Computed values

La2Pt4AuAl3 [P-4m2, #115] / r²SCAN / absolute value of the nuclear quadrupole coupling constant of gold: 0.696 MHz / highest-frequency Au NQR line: 0.348 MHz
RhPt5B3 [C2/m, #12] / r²SCAN / ηQ(Rh): 0.88
LaPt2 [P6/mmm, #191] / r²SCAN / magnetic ordering temperature in the mean-field approximation: 98 K
Ba6NiPd [P-31c, #163] / r²SCAN / EFG tensor eigenvalue Vzz for Ba: -7.27 ×10²¹ V/m² / ηQ(Ba): 0.32 / absolute value of the nuclear quadrupole coupling constant of barium: 41.5 MHz / highest-frequency Ba NQR line: 21.1 MHz / EFG tensor eigenvalue Vzz for Ni: -0.67 ×10²¹ V/m² / ηQ(Ni): 0.00
La12Co6Ga [Im-3, #204] / r²SCAN + spin-orbit coupling / magnetic anisotropy energy density: 0.049 MJ/m³ / magneto-crystalline anisotropy energy E_MCA: 0.027 meV per magnetic atom
BaIrZn2Sn [P4/mmm, #123], 193Ir Mössbauer resonance / r²SCAN / Ir Mössbauer ΔEQ: 1.13 mm/s / EFG tensor eigenvalue Vzz for Ir: 7.35 ×10²¹ V/m² / ηQ(Ir): 0.00
La2Cu4AuGa3 [P-4m2, #115] / r²SCAN / EFG tensor eigenvalue Vzz for Au: 21.9 ×10²¹ V/m² / ηQ(Au): 0.00
Y6WO12 [R-3, #148], W self-interstitial, in the growth regime where the defect forms most readily / r²SCAN with HSE06 band edges (remark: further charges may be stable) / formation energy with the Fermi level at midgap: 0.24 eV
ZrTiPdAu [P4mm, #99], 197Au Mössbauer resonance / r²SCAN / Au Mössbauer ΔEQ: -2.26 mm/s / EFG tensor eigenvalue Vzz for Au: -21.3 ×10²¹ V/m² / ηQ(Au): 0.00
Os2Al3 [I4/mmm, #139] / r²SCAN / EFG tensor eigenvalue Vzz for Os: -8.18 ×10²¹ V/m² / ηQ(Os): 0.00 / absolute value of the nuclear quadrupole coupling constant of osmium: 170 MHz / highest-frequency Os NQR line: 85.0 MHz
CsHgRhCl6 [P312] / r²SCAN+rVV10 / absolute value of the nuclear quadrupole coupling constant of mercury: 81.3 MHz / highest-frequency Hg NQR line: 40.7 MHz
LaNi4Ir [Cmmm, #65] / r²SCAN / absolute value of the nuclear quadrupole coupling constant of iridium: 487 MHz / highest-frequency Ir NQR line: 267 MHz